Calculated properties

crystal, space group, system, functional, remark, result
cubic InLi₂Pb, "Fm3̄m, no. 225", -, LDA, -, lowest optical phonon at the zone centre (negative if imaginary) 74.84 cm⁻¹
zinc-blende ZnSe, F-43m, +3% biaxial strain in the (001) plane, Stillinger-Weber (force field), -, lowest optical phonon at the zone centre (negative if imaginary) 325.2 cm⁻¹
InAlSb2, P3m1, -, PBEsol, -, lowest optical phonon at the zone centre (negative if imaginary) 35.06 cm⁻¹
trigonal ordered Mg₀.₅Cd₁.₅CuO₃, "P3m1, no. 156", -, SevenNet-l3i5 (machine-learned potential), -, lowest optical phonon at the zone centre (negative if imaginary) -36.17 cm⁻¹
orthorhombic GeIn₂S₂Te₂, "Imm2, no. 44", -, PET-MAD-S 1.6 (machine-learned potential), -, lowest optical phonon at the zone centre (negative if imaginary) -137.7 cm⁻¹
alpha-titanium, -, uniaxial strain ∥ [0001]: +0.75%, PET-OMAD-S (machine-learned potential), -, lowest optical phonon at the zone centre (negative if imaginary) 133.3 cm⁻¹
tetragonal ordered Cd₀.₅Zn₀.₅S, "P4̄m2, no. 115", "+2% strain along [110], no Poisson relaxation", LDA, -, lowest optical phonon at the zone centre (negative if imaginary) 66.00 cm⁻¹
KNaH2S2, Pm, -1.5% biaxial strain in the (001) plane, r²SCAN, -, lowest optical phonon at the zone centre (negative if imaginary) 57.52 cm⁻¹; mean electronic relative permittivity 2.915; long-wavelength refractive index (mean over directions) 1.707
orthorhombic NbScSi₂, "Pmn2₁, no. 31", -2.4% equibiaxial strain in (010), PET-MAD-S 1.6 (machine-learned potential), -, lowest optical phonon at the zone centre (negative if imaginary) 157.8 cm⁻¹
TaGe2, I4/mmm, -, PBEsol, "doubtful: differences from other cells or methods may come from unequal k-meshes, smearings or other settings", lowest optical phonon at the zone centre (negative if imaginary) 166.7 cm⁻¹
cubic AsCa₃N, "Pm3̄m, no. 221", same cell size and shape as Ca₃NP, r²SCAN, -, lowest optical phonon at the zone centre (negative if imaginary) 103.8 cm⁻¹
PdNiSi4, R-3m, -, MACE-MPA-0 (machine-learned potential), doubtful: it relaxed to a cell whose proportions differ from the given one's by over 8%, lowest optical phonon at the zone centre (negative if imaginary) 30.76 cm⁻¹
LiBaBi, P-62m, "+2% uniaxial strain along [0001], other dimensions held", PBE+D3, -, lowest optical phonon at the zone centre (negative if imaginary) 41.32 cm⁻¹
tetragonal HgMg₂SeTe₂, "I4̄m2, no. 119", "+3.6% equibiaxial strain in (001), other strain components zero", PBE, -, lowest optical phonon at the zone centre (negative if imaginary) 25.99 cm⁻¹
1T-tantalum disulfide, "P3̄m1, no. 164", pressurized to 4 GPa, PBE+D3(BJ), -, lowest optical phonon at the zone centre (negative if imaginary) 241.9 cm⁻¹
AlB2-type Al₂Th, -, uniaxial strain ∥ [0001]: -1.2%, PBEsol, -, lowest optical phonon at the zone centre (negative if imaginary) 154.7 cm⁻¹
rhombohedral BInPSb, "R3m, no. 160", -, PBE+D3(BJ), -, lowest optical phonon at the zone centre (negative if imaginary) 63.96 cm⁻¹
cubic ordered Mg₀.₇₅Zn₀.₂₅S, "Pm3̄m, no. 221", -, PET-OMat-S (machine-learned potential), -, lowest optical phonon at the zone centre (negative if imaginary) 22.34 cm⁻¹
trigonal MgO₃Zn₂, "P3m1, no. 156", +0.75% equibiaxial strain in (0001), rigid-ion Morse (force field), -, lowest optical phonon at the zone centre (negative if imaginary) 84.10 cm⁻¹
monoclinic F₅OPb₂, "C2/m, no. 12", -, SevenNet-0 (machine-learned potential), -, lowest optical phonon at the zone centre (negative if imaginary) 30.19 cm⁻¹
tetragonal FKN₂W, "P4/mmm, no. 123", -, PET-MAD-S 1.6 (machine-learned potential), -, lowest optical phonon at the zone centre (negative if imaginary) -487.8 cm⁻¹
GaAlSb2, P-4m2, -, PBE, -, lowest optical phonon at the zone centre (negative if imaginary) 58.97 cm⁻¹
cubic Fe₂MnSi, "Fm3̄m, no. 225", -, MACE-MPA-0 (machine-learned potential), -, lowest optical phonon at the zone centre (negative if imaginary) 198.4 cm⁻¹
rhombohedral CaO₂Zn, "R3m, no. 160", -, MACE-MPA-0 (machine-learned potential), -, lowest optical phonon at the zone centre (negative if imaginary) 91.41 cm⁻¹
orthorhombic GaIn₂N₂Sb, "Imm2, no. 44", -, PET-OMat-S (machine-learned potential), -, lowest optical phonon at the zone centre (negative if imaginary) 77.49 cm⁻¹
rhombohedral BGaPSb, "R3m, no. 160", -, PBEsol+D3(BJ), -, lowest optical phonon at the zone centre (negative if imaginary) 80.66 cm⁻¹
tetragonal ordered HgS₀.₅Se₀.₅, "P4̄m2, no. 115", -, MACE-MPA-0 (machine-learned potential), -, lowest optical phonon at the zone centre (negative if imaginary) 16.94 cm⁻¹
alpha-quartz SiO2, P3121, "+2.25% biaxial strain in the (0001) plane, other dimensions held", non-SCC DFTB (tight binding), -, lowest optical phonon at the zone centre (negative if imaginary) 94.33 cm⁻¹
trigonal Al₅InP₆, "P3m1, no. 156", -, PBEsol, -, lowest optical phonon at the zone centre (negative if imaginary) 48.12 cm⁻¹; mean electronic relative permittivity 8.682; long-wavelength refractive index (mean over directions) 2.946
ZrSi7C8, R3m, -, SevenNet-l3i5 (machine-learned potential), -, lowest optical phonon at the zone centre (negative if imaginary) 42.90 cm⁻¹
trigonal C₂HfSi₂Sn, "P3m1, no. 156", -, MACE-MPA-0 (machine-learned potential), -, lowest optical phonon at the zone centre (negative if imaginary) -70.46 cm⁻¹
CuAu-I-type GaAs₀.₅Sb₀.₅, -, "+2.4% equibiaxial strain in (001), other strain components zero", r²SCAN, -, lowest optical phonon at the zone centre (negative if imaginary) 70.73 cm⁻¹